- a single V adatom on bare TaC(100): transition-state theory on r²SCAN+rVV10 (remark: this method missed its lab check on barriers) hopping rate per path in the easiest direction at 25 °C 1.8e+07 s⁻¹, hopping rate per path in the easiest direction at 100 °C 1.5e+08 s⁻¹, hopping rate per path in the easiest direction at 250 °C 1.7e+09 s⁻¹, hopping rate per path in the easiest direction at 400 °C 6.3e+09 s⁻¹
- bare (0001) face of beta-Si<sub>3</sub>N<sub>4</sub>, surface Si atom (bonded to 3 N, and to Cl of the adsorbate; 0.3 Å below the adsorbate-free surface's top heavy atom; one of 3 alike) beside reacted Si2Cl6 (split into Cl4Si2 (on N and Si) and 2 × Cl (on Si)), coverage = 0.67/nm2: r²SCAN on r²SCAN+rVV10 geometries (remark: the surface is metastable, as it has a lower form; other products may be lower) Bader charge on Si in the ground state 3.00 e, net Bader charge of the core-ionized silicon atom, core-hole charge included 2.81 e, full span of initial-state Si 2p3/2 XPS shifts within the set of like atoms (highest − lowest) 0.30 eV
- W2C (P-31m), N trapped at a vacancy of W, N next to 5 W and 2 C, including the vacancy's formation, N taken from N2 gas, removed W referred to the pure element: r²SCAN (remark: not checked against measurements) energy of solution ΔE<sub>sol</sub> (ZPE not included) 1.35 eV, ZPE-corrected solution energy 1.38 eV
- near-interface O vacancy in HfO<sub>2</sub>/Si(001), 2.7 Å into the amorphous HfO2 from interface 1, the upper (001) face of Si against HfO2, total charge 0, reaction: the O vacancy + H2 → 2 H on its cations: r²SCAN (remark: one path at one site in one model; the start was held apart, and is no minimum; the H2 is bound to the site; not checked against measurements) initial-state energy, E<sub>IS</sub>, with the lone neutral site and H<sub>2</sub> in the gas phase as the energy zero 0.57 eV
- W (tungsten) (Im-3m, cubic), Y substituting for W at a ⟨100⟩ edge dislocation, b = ⟨100⟩, ξ ∥ ⟨011⟩, (011) glide plane, defect repeated periodically every 8.9 Å along the line: GGA-PBEsol d<sub>NN</sub>(Y) in the bulk 2.80 Å, Löwdin charge of Y in the bulk -0.43 e
- the reaction NH3* + O* → NH2* + OH* on Al-terminated NiAl(100): r²SCAN+rVV10//rev-vdW-DF2 (remark: not checked against measurements) energy of reaction with all species adsorbed separately -0.66 eV
- GaN:Sr,Hf (4.17 and 4.17 cat%, respectively), layered hexagonal structure with the layers fixed flat, zero external stress, random alloy modelled by one Ga<sub>44</sub>Sr<sub>2</sub>Hf<sub>2</sub>N<sub>48</sub> SQS: HSE06 on r²SCAN+rVV10 geometries (remark: not checked against measurements) energy relative to the wurtzite phase 431.5 meV per formula unit
- amorphous In-Ga-O with In:Ga = 2:1, O atom (bonded to 3 In and 1 Ga at 1.83 to 2.26 Å) (the higher in coupling of 2 such), defect-free quenched configuration #3: r²SCAN with semicore states (remark: such values missed their lab check; a learned potential made the glass) ¹⁷O NMR quadrupolar coupling parameter C_Q -1.49 MHz
- phosphorus substituted for scandium at the coincidence-site-lattice (CSL) interface of Al<sub>3</sub>Sc(111) and Ru(0001), Γ = 1/0.87 atoms/nm², 3:13 interface supercell, twisted by 16.1°, Ru lattice strained 2.7% and 2.7%: GGA-PBEsol (remark: not checked against measurements; an idealized interface, with no sites tried inside the Ru; the solute relaxes over 1 Å off that site) E<sub>seg</sub> at the most stable segregation site, relative to a substitutional site in bulk Al<sub>3</sub>Sc (negative if bound) -1.85 eV
- amorphous In-Ga oxide (In:Ga = 1:1), O atom (bonded to 2 In and 1 Ga; 2.96 Å from the defect) at an O vacancy with one H 3.7 Å away (charge -1; as H on metal; the missing O was bonded to 1 In and 2 Ga; the metals nearest to the vacant site are In at 1.5 Å, In at 2.0 Å, In at 2.4 Å, In at 3.3 Å and Ga at 3.3 Å): LAK on r²SCAN geometries (remark: such values missed their lab check; a learned potential made the glass; it may ionize in a larger cell; metals trap two of the electrons, and in HSE06 such forms are almost never as stable as charge +1) ¹⁷O NMR quadrupolar coupling parameter C_Q 5.10 MHz
- Sb-substituted R3m InGaZnO<sub>4</sub> (Ga-site fraction 6.25%, dopant density 7.7×10²⁰ cm⁻³), separate Ga and Zn layers, neutral dopants (periodic supercell), pristine r2SCAN lattice, site symmetry 3m, spin-orbit coupling excluded: r²SCAN (remark: not checked against measurements; another form is close in energy, and other methods may prefer it; the conduction band edge is ill-defined) ΔE<sub>C</sub> on doping, lowest sublevel of the split edge -0.542 eV, spectral weight of the lowest level formed by splitting of the conduction band edge E<sub>c</sub> 65 %, doping-induced shift of the second-lowest level of the split conduction band edge 0.696 eV, unfolding weight of the second CBM sublevel in order of increasing energy 34 %
- Ta<sub>2</sub>C (tantalum hemicarbide) (P-3m1, trigonal), vacancy-assisted magnesium migration, replacing tantalum, with a tantalum-site vacancy as its partner: RPBE on r²SCAN geometries (remark: not checked against measurements) solute–vacancy binding energy (positive = attractive) 0.81 eV
- hydroxylated monoclinic HfO<sub>2</sub>(001), with 7.6 bridging OH per nm², reaction O-H* + O-Zr(NMe2)3* → (O)2Zr(NMe2)2* + HNMe2 (later ligand exchange; following O-H* + Zr(NMe2)4 → O-Zr(NMe2)3* + HNMe2; the grafted Zr is bonded to two O and one OH of the surface), in-plane supercell area of 1.06 nm²: r²SCAN+rVV10 TS bond length of the new H-N bond 1.52 Å, saddle-point distance R(O···H) of the bond broken in the reaction 1.10 Å, saddle-point distance R(Zr···N) of the bond broken in the reaction 2.20 Å, lower bound on the imaginary barrier frequency ω‡ 521 cm-1
- reaction HfI4(g) + 2 SiH2I2(g) → HfSi2(s) + 2 H2(g) + 8 I(g): optB88-vdW//rev-vdW-DF2 (remark: this method missed its lab check, putting depositions too far uphill) ZPE-uncorrected reaction energy (electronic energies only) 14.78 eV, reaction free energy ΔG(T = 200 °C, p<sub>i</sub> = 1 bar for each gas) 11.53 eV, reaction free energy ΔG(T = 300 °C, p<sub>i</sub> = 1 bar for each gas) 10.86 eV, reaction free energy ΔG(T = 400 °C, p<sub>i</sub> = 1 bar for each gas) 10.18 eV
- amorphous In-Ga-O with In:Ga = 1:2, O atom (bonded to 3 Ga; to 1 In and 3 Ga without the defect; 2.37 Å from the defect) at an O vacancy holding two H (charge +2; as one H on metal and a hydroxyl; the missing O was bonded to 3 Ga; nearest metals Ga at 2.0 Å, Ga at 2.1 Å, Ga at 2.3 Å, Ga at 2.8 Å and Ga at 3.1 Å): r²SCAN (remark: such values missed their lab check; a learned potential made the glass) ¹⁷O NMR quadrupolar coupling parameter C_Q 5.01 MHz, electric field gradient asymmetry parameter 0.62
- CH<sub>2</sub>CCHC adsorbed on the Al-terminated Ni<sub>2</sub>Al<sub>3</sub>(10-11) surface: RPBE//rev-vdW-DF2 (remark: the same calculation in rev-vdW-DF2 missed its lab check) formation energy (reference species: CH<sub>4</sub>(g), H<sub>2</sub>(g)) 5.28 eV
- amorphous In-Ga oxide (In:Ga = 1:5), Ga atom (with a share of the trapped electrons; neighbours O at 1.89, 1.95 and 1.98 Å; nearest metal Ga at 2.59 Å; 1.41 Å from the defect) at an O vacancy (charge 0; the missing O was bonded to 3 Ga; nearest metals Ga at 1.4 Å, Ga at 1.6 Å, Ga at 2.8 Å, Ga at 3.2 Å and Ga at 3.4 Å): r²SCAN ΔSCF (remark: not checked against measurements; a learned potential made the glass) core-electron binding energy shift ΔCEBE of Ga 2p from the Ga mean in the defect-free film -0.09 eV
- rhombohedral molybdenum disulfide, I<sub>S</sub>, site 3a, first shell 3 × Mo at 2.40 Å on average, μ<sub>i</sub> = μ<sub>i</sub>(elemental): HSE (remark: not checked against measurements) E<sub>form</sub> (E<sub>F</sub> at midgap) 2.27 eV, favored charge state for the Fermi level at the gap center 1 e, E<sub>f</sub>(q = +1, E<sub>F</sub> = E<sub>VBM</sub>) 1.63 eV, E<sub>f</sub>(q = 0, E<sub>F</sub> = E<sub>VBM</sub>) 2.55 eV, E<sub>f</sub>(q = -1, E<sub>F</sub> = E<sub>VBM</sub>) 3.78 eV
- gaseous SiF3(iPr-amd), name: (N,N'-diisopropylacetamidinato)trifluorosilane: B2GP-PLYP-D3(BJ)//ωB97X-D3(BJ) (remark: not checked against measurements; the ion is at best metastable; a dipole-bound anion wouldn't show in this basis) EA_adiab -0.11 eV
- amorphous Ta2O5 with 4.7 OH per nm², surface O atom (bonded to H and Ta, and to Hf of the adsorbate; level with the adsorbate-free surface's top heavy atom) beside the adsorbed product of the step O-H* + O-Hf(NMe2)3* → (O)2Hf(NMe2)2* + HNMe2 (earlier: Hf(NMe2)4 binds at O-H and loses NMe2 as HNMe2), coverage 0.79 per nm²: PBEsol ΔSCF on r²SCAN+rVV10 geometries (remark: its lab check passed, but had no case like this; one small patch, and a learned potential made the glass; the surface is metastable, as it has a lower form; the product may have lower forms) O 1s BE (vs. E<sub>vac</sub> of the adsorbate-free surface, one-point calibration to experiment) 537.25 eV, O 1s BE shift from the substrate signal 1.90 eV
- the aqueous cleavage of the Si-N bond of Si(OSi(OH)3)(OH)2-NHSiH3 (a cluster model of nitride with silica on it) by F⁻ with NH4⁺, 3 further explicit waters, etchant at 1 mol/L, its parts already together, associative path: LC-ωPBE-D3(BJ)/SMD//B3LYP-D4 (remark: this method missed its lab check; in ωB97M-V/SMD it lies below a neighboring minimum, so is no barrier from that side) Gibbs free energy of TS3 (H transfer) relative to the separated reactants at 25 °C 26.3 kJ mol⁻¹, G<sub>rel</sub> of the 4th TS (Si–N bond-breaking step, 25 °C, separated reactants as reference) 34.7 kJ mol⁻¹
- Fe in place of Ti paired with a vacancy of O at the 180° domain wall on (110) in tetragonal PbTiO3, with a and b clamped to SrTiO3, charge +1, defect at (0.5, 0.5, 0.5) and (0.5, 0.5, 0) of the non-polar parent's cell, one defect per 91 Å² of wall: LDA on r²SCAN+rVV10 geometries (remark: not checked against measurements; the wall slides freely from some places; uncorrected for its images' field, which can attract the wall) binding energy of the defect to the domain wall, positive for attraction 0.185 eV
- P-doped β-Ga<sub>2</sub>O<sub>3</sub> (C2/m, 1.67% of Ga sites substituted, 6.3×10²⁰ cm⁻³), neutral impurity under periodic boundary conditions, site surrounded by 4 O, site-symmetry group m (C<sub>s</sub>), cell held at the undoped r2SCAN lattice, without spin-orbit coupling: r²SCAN (remark: the same calculation in HSE06 missed its lab check) calculated doping-induced change in the separation of the host-like conduction and valence band edges -0.048 eV
- glassy MgSiO<sub>3</sub>, reaction Mg-O + H2 → Mg-H + H-O of one molecule with one Mg-O bond, one 2.02 Å Mg–O bond selected for low product energy, attacked Mg with 5 O neighbours, leaving O with 1 Si and 2 Mg neighbours at 91° and 137° to the bond: r²SCAN+rVV10 (remark: barely checked against measurements; a learned potential made the glass; other bonds change too; probably about 0.2 eV too low, to judge by coupled cluster on molecules; the search is unsure in glasses with a metal) E<sub>TS</sub> − E(lowest state of the molecule beside the bond) 2.19 eV
- gaseous Co(NH2)(cod)⁺, quartet, cation of: amido(1,5-cyclooctadiene)cobalt: B2GP-PLYP-D3(BJ)//ωB97X-D3(BJ) (remark: the doublet is spin-contaminated, so the true gap may differ much) electronic spin-state splitting E<sub>doublet</sub> − E<sub>quartet</sub> 0.41 eV
- amorphous In-Zn-O with In:Zn = 2:1, O atom (bonded to 3 In and 1 Zn; 3.72 Å from the defect) at interstitial H (charge -1; as a hydroxyl; nearest metals In at 2.4 Å, In at 2.5 Å, Zn at 2.6 Å, In at 2.7 Å and In at 2.8 Å): r²SCAN (remark: such values missed their lab check; a learned potential made the glass; it may ionize in a larger cell; metals trap two of the electrons, and in HSE06 such forms are almost never as stable as charge +1; includes a lasting rearrangement of the glass) ¹⁷O NMR quadrupolar coupling parameter C_Q 2.76 MHz, electric field gradient asymmetry parameter 0.50
- amorphous Ga-Zn-O with Ga:Zn = 5:1, O atom (bonded to 2 Ga and 2 Zn; 3.89 Å from the defect) at an O vacancy (charge 0; the missing O was bonded to 3 Ga; nearest metals Ga at 1.5 Å, Ga at 1.6 Å, Ga at 2.3 Å, Ga at 3.4 Å and Ga at 3.4 Å): HSE06 on r²SCAN geometries (remark: such values missed their lab check; a learned potential made the glass) ¹⁷O NMR quadrupolar coupling parameter C_Q 3.11 MHz
- adsorbed HF on Al/Ru-terminated RuAl(110): detailed balance with unit sticking on RPBE//rev-vdW-DF2 (remark: the same calculation in rev-vdW-DF2 missed its lab check on binding energies) lg(k<sub>des</sub>/s⁻¹) at T = 200 °C 13.6, lg(k<sub>des</sub>/s⁻¹) at T = 300 °C 13.5, lg(k<sub>des</sub>/s⁻¹) at T = 400 °C 13.5
- free-standing HfO<sub>2</sub> slab (parent phase: monoclinic P21/c, orientation: (-111), cation layers: 6), with 2 H2O taken up on each face, doped with 1 La for Hf and 1 interstitial H per 44 Å² cell, dopants in the middle layers: PBEsol on r²SCAN+rVV10 geometries (remark: not checked against measurements; sensitive to the arrangement of H) absolute change in vacuum-level offset upon doping 0.61 eV
- bare Al(111), ordered monolayer of the phosphonic acid C18H39O3P (R-PO(OH)2 → RPO3* + H2, R = octadecyl), 4.84 molecules per nm², 1 per cell: optB88-vdW on rev-vdW-DF2 geometries (remark: not checked against measurements; a thicker slab binds a little more weakly; the molecules pull a cation off the surface, and may etch it) ΔE<sub>rxn</sub> per molecule (vs uncoated surface + gas, negative if favourable) -6.33 eV
- reaction Pt(CH3)3Cp(g) + 2 HCHO(g) → Pt(s) + 4 C2H2(g) + 2 CO(g) + 5 H2(g): CCSD(T) with measured sublimation enthalpies ΔH(298 K) of reaction 7.13 eV
- Se-substituted polar orthorhombic HfO<sub>2</sub> (Pca2_1) with Se on 1.56% of the anion sites, zero stress, Hf<sub>32</sub>O<sub>63</sub>Se supercell, single domain, axis 1 ∥ long axis, axis 3 ∥ P (fluorite reference): r²SCAN+rVV10 (remark: not checked against measurements) stiffness coefficient C11 398 GPa, stiffness coefficient C22 399 GPa, stiffness coefficient C33 387 GPa, stiffness coefficient C23 132 GPa, stiffness coefficient C13 114 GPa, stiffness coefficient C12 159 GPa